Task: estimate the DFT-r2SCAN result for Fe migration by the interstitial mechanism in V2AlC (P63/mmc).
Answer: local magnetic moment on Fe in the most stable configuration 1.96 μ_B, relaxation volume in the lowest-energy state 12.9 Å3, minimum Fe-Al distance in the ground state 2.17 angstrom and minimum Fe-V distance in the ground state 2.45 angstrom